Simulation summary

formula & case & theory & remark & binding energy of the Ir 4f7/2 photoemission line (zero at the Fermi level, calibrated using one measured line) [eV] & Ir 4f7/2 binding energy shift relative to the substrate peak [eV] & Ir 4f7/2 XPS shift due to initial-state effects, measured from the substrate's own peak [eV] & relaxation contribution to the Ir 4f7/2 chemical shift with respect to the substrate peak [eV] \\
\hline
0.25 ML O(fcc)/Ir(111)-(2×2) & surface Ir atom (bonded to O and 9 Ir, and to Ru of the adsorbate; 1.1 Å below the adsorbate-free surface's top heavy atom; one of 3 alike) beside the adsorbed product of the step RuCp2 → Ru(C5H5)* + C5H5*, adsorbed at an areal density of 0.98/nm² & r²SCAN ΔSCF on r²SCAN+rVV10 geometries & its lab check passed, but had no case like this; the product may have lower forms & 60.85 & 0.04 & 0.00 & 0.04 \\